{"formula": "BaCu₅GaP₂", "sg": "P4/mmm", "xc": "r²SCAN", "bulk modulus [GPa]": 85}
{"formula": "Ba₂Pr₂Co₄O₁₁", "sg": "P2/m", "xc": "r2SCAN+U", "bulk modulus [GPa]": 143}
{"formula": "C₉H₉N₃O₄", "sg": "P1̄", "xc": "r2SCAN+rVV10", "bulk modulus [GPa]": 16}
{"formula": "Nb₄MoRu", "sg": "P4/mmm", "xc": "r²SCAN", "bulk modulus [GPa]": 218}
{"formula": "Pt₅ZnAl₂", "sg": "Cmmm", "xc": "r²SCAN", "bulk modulus [GPa]": 224}
{"formula": "Sr₂AuO₂F", "sg": "R3̄m", "xc": "r²SCAN", "bulk modulus [GPa]": 58}
{"formula": "Fe₄InSb₁₂", "sg": "Im3̄", "xc": "r²SCAN", "bulk modulus [GPa]": 73}
{"formula": "LaMnNi2", "sg": "R-3m", "xc": "r²SCAN", "bulk modulus [GPa]": 82}
{"formula": "Ta₂Ru₆B", "sg": "Fm3̄m", "xc": "r²SCAN", "bulk modulus [GPa]": 301}
{"formula": "Ca₂GaSn₄", "sg": "I4/mmm", "xc": "r²SCAN", "bulk modulus [GPa]": 44}
{"formula": "LaY3Se4", "sg": "P63/mmc", "xc": "r2SCAN+rVV10", "bulk modulus [GPa]": 82}
{"formula": "PtSc₆O₁₂", "sg": "R3̄", "xc": "r²SCAN", "bulk modulus [GPa]": 170}
{"formula": "MgAg₈In₂", "sg": "C2/m", "xc": "r²SCAN", "bulk modulus [GPa]": 88}
{"formula": "In₆AsO₁₂", "sg": "R3̄", "xc": "r²SCAN", "bulk modulus [GPa]": 126}
{"formula": "Heusler Co₂NbSn", "xc": "r²SCAN", "bulk modulus [GPa]": 187}
{"formula": "BaSrInGa", "sg": "Amm2", "xc": "r²SCAN", "bulk modulus [GPa]": 26}